First-principles data

At the DFT (r2SCAN) level, CaAu₂GaAl (P4/nmm, #129) shows an unscreened free-electron (Drude) plasma energy of 5.42 eV, a smallest principal value of unscreened ħω_p of 2.98 eV, a position of the lowest plasmon resonance of 11.24 eV, a −ε_1/ε_2 at 633 nm of 1.2, a solar absorptance of an opaque sample of 26 % and a VLT (10 nm film) of 29 %.
At the DFT (r2SCAN) level, Pd₂CuSb (Fm-3m, #225) shows a calculated E_g^SOC of 0.00 eV.
At the hybrid DFT (HSE06) level, CoInF₆ (P-1, #2) shows a calculated E_g of 4.00 eV.
According to DFT (r2SCAN), CsBaNp2O7 (P4/mmm) has a volume magnetization μ_0M of 0.057 T.
According to r2SCAN+rVV10, Y₄GeSiTe₂ (P2/m, #10) has an elastic stiffness constant C11 of 121 GPa, an elastic stiffness constant C12 of 34.1 GPa, an elastic stiffness constant C13 of 43.1 GPa, an elastic stiffness constant C22 of 120 GPa, an elastic stiffness constant C23 of 43.0 GPa and an elastic stiffness constant C33 of 111 GPa.
At the DFT (r2SCAN) level, HfTe (Pnma, #62) shows a bulk modulus K of 97 GPa.
At the DFT (r2SCAN) level, CrCo₂Ni (P4/mmm, #123) shows an imaginary part of the interband dielectric function at 0.5 eV of 33, an imaginary part of the interband dielectric function at 0.75 eV of 34, an imaginary part of the interband dielectric function at 1 eV of 42, an imaginary part of the interband dielectric function at 1.25 eV of 43, an imaginary part of the interband dielectric function at 1.5 eV of 44 and an imaginary part of the interband dielectric function at 2 eV of 47.
According to hybrid DFT (HSE06), AgGa4Te7 (Pmn21) has a calculated direct band gap of 0.65 eV.